Simulation summary

TASK predicts that an As dangling bond (backed by two Ga and one As) with Se in place of the As near the interface of Al2O3 on As-terminated GaAs(001) (within GaAs at 1.2 Å from interface 2, formed by Al2O3 and the lower GaAs(001) surface terminated by arsenic) (remark: one site in one model; shallow levels aren't counted) has a stable charge with the Fermi level at the VBM of GaAs of 0.00 e and a stable charge with the Fermi level at the CBM of GaAs of -2 e.